DFT results

## Ta$_2$C (P$\bar{3}$m1), scandium atom occupying a tantalum lattice site, rich limits from the elemental reference phases or the onset of spontaneous vacancy formation, neglecting secondary compound phases
r²SCAN results
remark: not checked against measurements
Sc impurity formation energy in the Ta-rich limit, referenced to bulk Sc: 0.37 eV
Sc impurity formation energy in the C-rich limit, referenced to bulk Sc: -0.73 eV